Simulation summary

When Zr$_4$BN$_2$ [Cmcm, orthorhombic] is calculated with DFT (r2SCAN), the clean-limit coherence length (r2SCAN) is 2359 nm, the intrinsic London penetration depth calculated with r²SCAN is 80 nm, the twice the first moment of the Eliashberg function α²F(ω) in r2SCAN is 482 meV², the logarithmic average phonon frequency ω$_{log}$ in r2SCAN is 27.7 meV and the depairing current density J$_d$ of the defect-free crystal is 0.67 MA/cm². When Cr$_2$V$_3$B$_6$ [Cmmm, orthorhombic] is calculated with DFT (r2SCAN), the clean-limit coherence length (r2SCAN) is 526 nm, the intrinsic London penetration depth calculated with r²SCAN is 56 nm, the twice the first moment of the Eliashberg function α²F(ω) in r2SCAN is 890 meV² and the electron-phonon-coupling-weighted log-average phonon energy is 40.0 meV. We ran DFT (r2SCAN) on Li2Cu7Ga3 [I4/mmm] and found that its clean-limit coherence length (r2SCAN) is 10067 nm, its intrinsic London penetration depth calculated with r²SCAN is 29 nm, its twice the first moment of the Eliashberg function α²F(ω) in r2SCAN is 122 meV² and its logarithmic average phonon frequency ω$_{log}$ in r2SCAN is 12.2 meV. We ran DFT (r2SCAN) on Zr3Co3In [Cmcm] and found that its clean-limit coherence length (r2SCAN) is 754 nm, its clean-limit London penetration depth is 77 nm, its twice the first moment of the Eliashberg function α²F(ω) in r2SCAN is 138 meV² and its logarithmic average phonon frequency ω$_{log}$ in r2SCAN is 15.2 meV. When lanthanum monogermanide [Cmcm, orthorhombic] is calculated with DFT (r2SCAN), the clean-limit coherence length (r2SCAN) is 471 nm, the intrinsic London penetration depth calculated with r²SCAN is 81 nm, the twice the first moment of the Eliashberg function α²F(ω) in r2SCAN is 98 meV² and the logarithmic average phonon frequency ω$_{log}$ in r2SCAN is 12.6 meV. We ran DFT (r2SCAN) on Ta$_3$HfSi$_2$ [Fmm2, orthorhombic] and found that its clean-limit coherence length (r2SCAN) is 752 nm, its intrinsic London penetration depth calculated with r²SCAN is 61 nm, its twice the first moment of the Eliashberg function α²F(ω) in r2SCAN is 170 meV² and its electron-phonon-coupling-weighted log-average phonon energy is 15.9 meV. When Hf$_4$ON [P2$_1$/c, monoclinic] is calculated with DFT (r2SCAN), the clean-limit coherence length (r2SCAN) is 905 nm, the intrinsic London penetration depth calculated with r²SCAN is 73 nm, the twice the first moment of the Eliashberg function α²F(ω) in r2SCAN is 369 meV² and the logarithmic average phonon frequency ω$_{log}$ in r2SCAN is 20.0 meV. When Y$_8$As$_4$S$_3$ [C2/m, monoclinic] is calculated with DFT (r2SCAN), the clean-limit coherence length (r2SCAN) is 2840 nm, the intrinsic London penetration depth calculated with r²SCAN is 75 nm, the twice the first moment of the Eliashberg function α²F(ω) in r2SCAN is 151 meV² and the logarithmic average phonon frequency ω$_{log}$ in r2SCAN is 17.7 meV.